* monoclinic Er1 S2 [P21/c, #14], gap: HSE06, wavelength: 589, thickness: 500: PBE with independent particles and HSE06's gap, where absorption reaches 1 per μm (remark: by direct transitions alone, 1.57 eV above the indirect gap) photon energy at which the absorption coefficient reaches 1 μm⁻¹ 2.59 eV
* triclinic As2 K5 N9 O4 [P1, #1], gap: HSE06, wavelength: 589, thickness: 500: r2SCAN+rVV10 with independent particles and HSE06's gap, where absorption reaches 1 per μm (remark: by direct transitions alone, 0.07 eV above the indirect gap) photon energy at which the absorption coefficient reaches 1 μm⁻¹ 5.16 eV
* tetragonal Cl2 K1 Tl1 [P4/mmm, #123], gap: HSE06, wavelength: 589, thickness: 500: r2SCAN+rVV10 with independent particles and HSE06's gap, where absorption reaches 1 per μm photon energy at which the absorption coefficient reaches 1 μm⁻¹ 3.43 eV
* CdC2O4 [P21/c], gap: HSE06, wavelength: 589, thickness: 500: r2SCAN with independent particles and HSE06's gap, where absorption reaches 1 per μm (remark: by direct transitions alone, 0.09 eV above the indirect gap) photon energy at which the absorption coefficient reaches 1 μm⁻¹ 5.22 eV
* NaCuSe [P63/mmc], gap: HSE06, wavelength: 808, thickness: 500: r2SCAN with independent particles and HSE06's gap, where absorption reaches 1 per μm photon energy at which the absorption coefficient reaches 1 μm⁻¹ 1.15 eV
* rhombohedral Ag1 Co1 S2 [R-3m, #166], gap: HSE06, wavelength: 2000, thickness: 500: r2SCAN+rVV10 with independent particles and HSE06's gap, where absorption reaches 1 per μm (remark: by direct transitions alone, 1.23 eV above the indirect gap) photon energy at which the absorption coefficient reaches 1 μm⁻¹ 2.47 eV
* tetragonal europium(II) sulfate (EuSO4) [I41/a, #88], gap: HSE06, wavelength: 589, thickness: 500: r2SCAN+rVV10 with independent particles and HSE06's gap, where absorption reaches 1 per μm photon energy at which the absorption coefficient reaches 1 μm⁻¹ 4.41 eV
* monoclinic sodium hydrogen sulfide (NaHS) [P21/m, #11], gap: HSE06, wavelength: 589, thickness: 500: r2SCAN+rVV10 with independent particles and HSE06's gap, where absorption reaches 1 per μm photon energy at which the absorption coefficient reaches 1 μm⁻¹ 4.53 eV